We ran r2SCAN meta-GGA on TiNb$_{4}$C$_{4}$ [I4/m] (remark: the magnetic order is undecided) and found that its highest magnetic moment on any atom is 0.15 μB, its saturation magnetic polarisation J$_{s}$ is 0.00 T, its modulus of the electron spin polarization P(E$_{F}$) is 0.00 % and its lowest energy among non-FM spin configurations, referenced to FM is -2 meV per magnetic atom.

We ran r2SCAN meta-GGA on TiCrC2 [P63/mmc] and found that its highest magnetic moment on any atom is 0.62 μB, its saturation magnetic polarisation J$_{s}$ is 0.00 T, its modulus of the electron spin polarization P(E$_{F}$) is 0.00 % and its lowest energy among non-FM spin configurations, referenced to FM is -5 meV per magnetic atom.

We ran r2SCAN meta-GGA on Y$_{2}$TiAl$_{3}$ [R$\bar{3}$m] and found that its highest magnetic moment on any atom is 0.69 μB, its saturation magnetic polarisation J$_{s}$ is 0.00 T, its modulus of the electron spin polarization P(E$_{F}$) is 0.00 % and its lowest energy among non-FM spin configurations, referenced to FM is -22 meV per magnetic atom.

We ran r2SCAN meta-GGA on Mg$_{8}$Ru [C2/m] (remark: the magnetic order is undecided) and found that its highest magnetic moment on any atom is 0.24 μB, its saturation magnetic polarisation J$_{s}$ is 0.02 T, its modulus of the electron spin polarization P(E$_{F}$) is 1 % and its lowest energy among non-FM spin configurations, referenced to FM is 2 meV per magnetic atom.